Simulation summary

amorphous HfO2 film surface with an areal OH density of 6.7/nm², reaction O-H* + ZrCp(NMe2)3 → O-Zr(C5H5)(NMe2)2* + HNMe2 (ZrCp(NMe2)3 = (cyclopentadienyl)tris(dimethylamido)zirconium) at a full inhibitor layer of aniline (bound by aniline + OH* → C6H6N* + H2O; 4.2 per nm²), 1.19 nm² supercell by r2SCAN+rVV10 (remark: not checked against measurements; a surface atom is drawn up, over an unknown barrier; from a constrained structure, not a true saddle; one patch of a glass that a learned potential made) → ΔE‡ relative to the separated reactants 1.31 eV, ΔE‡ (from the adsorbed state) 2.06 eV